rigid-ion Morse (force field) run on GeSi2O6 [C222], (001) in-plane biaxial strain of -1.5% finished: volume per atom = 14.7 Å³/atom